| formula | case | theory | Wiberg bond order from Nb to F | Wiberg bond order from Nb to oxo | Wiberg bond order from Nb to hydroxide | lowest Wiberg bond order from Nb to water | highest Wiberg bond order from Nb to water |
|---|---|---|---|---|---|---|---|
| uncharged aqueous species [NbOF2(OH)(H2O)2] | distorted octahedral, singlet | ωB97M-V/SMD//B3LYP-D4 with no outer waters | 0.64 | 1.84 | 0.92 | 0.18 | 0.28 |